DFT results

PBEsol predicts that the (010) surface plane of Al₄InP₄As (Imm2) (7.9 Å thick film) has an electron affinity of 4.38 eV.
LDA predicts that the (010) surface plane of Zn₃CdS₄ (Cm) (9.6 Å thick film) has an electron affinity of 4.07 eV.
HSE06 gives the (0001) surface plane of Ag₂SrS₂ (P3̄m1) (6.9 Å thick film) an electron affinity of 2.98 eV.
r2SCAN gives the (010) surface plane of barium carbide (BaC₂) (C2/c) (9.4 Å thick film) an electron affinity of 1.86 eV.
vdW-DF2 predicts that the (110) surface of CsClF (I4/mmm) (6.0 Å film) has an electron affinity of 2.66 eV.
PBEsol gives the (110) surface of Rb2KRhF6 (Fm-3m) (12.6 Å film) an electron affinity of 2.51 eV.
WC gives the (110) surface plane of SiSn (P4₃22) (H-terminated 8.5 Å slab) an electron affinity of 3.65 eV.
HISS predicts that the (110) surface of CuSnSbSe3 (P21/m) (10.7 Å film) has an electron affinity of 3.87 eV.
vdW-DF3-opt2 gives the (010) surface plane of TlCsTeSe₂ (C2/m) (10.7 Å thick film) an electron affinity of 3.25 eV.
HISS gives the (101̄1) surface plane of Eu₂O₂S (P3̄m1) (8.9 Å thick film) (remark: doubtful) an electron affinity of 1.33 eV.
TASK predicts that a (100)-oriented film of Al₂SrTe₄ (slab thickness of about 12 Å, indexed in the ordered cell, Te atoms nearest the surface replaced with S) has an electron affinity of 2.13 eV.
r2SCAN gives the (100) surface of Zn5S2Te3 (I-4m2) (6.2 Å film) (remark: doubtful: the cells may differ in a second way, such as a distortion that only some of them made, so their differences needn't come from the stated change) an electron affinity of 3.53 eV.
r2SCAN+D3(BJ) gives a sheet of SbP (R3m) (1 layer) (remark: doubtful) an electron affinity of 3.42 eV.
HSE06 gives the (101̄0) surface plane of Zn₃S₂Se (P31m) (17.3 Å thick film) an electron affinity of 3.39 eV.
HSE06 gives the (110) surface plane of InNaFr₂F₆ (Fm3̄m) (9.5 Å thick film) an electron affinity of 2.12 eV.
TM gives a sheet of CoTeI (C2/m) (1 layer) an electron affinity of 4.14 eV.
BEEF-vdW predicts that a (112̄0)-oriented film of YbKS₂ (around 8 Å in thickness) (remark: 4f levels left out) has an electron affinity of 2.55 eV.
r2SCAN predicts that the (110) surface plane of barium hexafluorosilicate (BaSiF₆) (Fm3̄m) (15.1 Å thick film) has an electron affinity of 1.70 eV.
r2SCAN predicts that the (112̄0) surface plane of RhRaF₆ (R3̄m) (7.6 Å thick film) has an electron affinity of 6.70 eV.
r2SCAN predicts that the (11-20) surface of BaZrO3 (R-3c) (11.8 Å film) has an electron affinity of 2.11 eV.
HSE06 gives the (110) surface plane of zircon-type neodymium chromate(V) (5.1 Å thick film) (remark: doubtful) an electron affinity of 4.10 eV.
PBEsol predicts that the (001) surface of ZrSi2O6 (C2/c) (5.1 Å film) has an electron affinity of 3.59 eV.
PBEsol predicts that the (100) surface of tetragonal BaO2 (I4/mmm) (3.8 Å film) has an electron affinity of 1.47 eV.
PBEsol predicts that the (010) surface plane of HgCu₂GeS₃Se (Cm) (11.7 Å thick film) has an electron affinity of 4.93 eV.
HISS+SOC predicts that the (010) surface plane of lithium orthotantalate (Li₃TaO₄) (C2/m) (6.1 Å thick film) has an electron affinity of 1.66 eV.
r2SCAN gives the (112̄0) surface plane of CuPt-ordered GaInSb₂ (R3m) (8.9 Å thick film) an electron affinity of 3.92 eV.
LDA predicts that a two-dimensional (2D) nanosheet of nickel diselenide (NiSe₂) has an electron affinity of 5.06 eV.
TASK predicts that a two-dimensional (2D) nanosheet of SnZrHfS₆ (R3) (2-layer-thick film) has an electron affinity of 5.55 eV.
PBEsol predicts that the (112̄0) surface plane of ZnHg₄Se₂Te₃ (R3m) (6.6 Å thick film) has an electron affinity of 4.23 eV.
PBEsol gives the (100) surface plane of CdAg₂SiS₄ (I4̄2m) (11.0 Å thick film) an electron affinity of 5.01 eV.
HISS gives a sheet of HfV2SnS8 (Pm) (2 layers) (remark: doubtful) an electron affinity of 6.42 eV.
PBEsol predicts that the (010) surface of MgCd4Se2Te3 (Cm) (8.9 Å film) has an electron affinity of 3.98 eV.